DFT-r2SCAN gives ZrMgO3(11-20) (R3c) an IP of 6.87 eV.
DFT-r2SCAN gives ZnBaO2(01-12) (P3121) an IP of 4.48 eV.
r²SCAN+rVV10 predicts that chalcopyrite CdSiAs2(110) (I-42d) has an IP of 5.45 eV.
DFT-r2SCAN predicts that Ca2SrO3(001) (Immm) has an IP of 4.02 eV.
DFT-r2SCAN gives HfRb2Te3O12(10-11) (R-3m) an IP of 4.56 eV.
DFT-r2SCAN predicts that the (211) surface of NaCa4B3N6 (Im-3m) has an IP of 4.50 eV.
DFT-r2SCAN gives the (100) surface of forsterite (Mg2SiO4) (Pnma) an IP of 5.84 eV.
DFT-r2SCAN gives Y4Ba3O9(01-12) (R32) an IP of 4.13 eV.
DFT-r2SCAN gives wurtzite-derived Mg2SbN3(100) an IP of 5.06 eV.
DFT-r2SCAN predicts that Sn2Zn2As3N(001) (C2) has an IP of 5.02 eV.
r²SCAN+rVV10 gives wurtzite-derived Zn2PN3(100) an IP of 5.36 eV.
DFT-r2SCAN gives CdMg2O3(10-12) (P-3m1) an IP of 5.26 eV.
DFT-r2SCAN gives GaCdCuS3(011) (C2221) an IP of 5.48 eV.
DFT-r2SCAN predicts that the (001) surface of Ca2Ga2Se2S3 (Pbca) has an IP of 5.38 eV.
DFT-r2SCAN predicts that ordered Mg0.5Hg0.5Se(010) (Pmn21) has an IP of 6.01 eV.
DFT-r2SCAN gives the (102) surface of BaZnAsF (P4/nmm) an IP of 3.39 eV.